DFT results

r2SCAN+U predicts that Na3Ni3PtO8 (No. 2) (remark: the magnetic order is undecided) has a maximum atomic magnetic moment μ_max of 1.67 μ_B, a magnetic polarization J of 0.21 T, an absolute value of the spin polarization at EF of 100 % and a FM stabilisation energy against the most favourable competing order of 0.0 meV per magnetic atom.
r2SCAN+rVV10 predicts that NaTlBr2 (I41/amd) has a ΔHf of -1.32 eV atom⁻¹.
r2SCAN+U predicts that Cs2MnI6 (No. 225) has a ΔHf of -1.04 eV atom⁻¹.
r2SCAN+rVV10 gives Li2Mn2OSe2 (No. 139) a maximum atomic magnetic moment μ_max of 3.91 μ_B, a magnetic polarization J of 0.00 T and a FM stabilisation energy against the most favourable competing order of -158 meV per magnetic atom.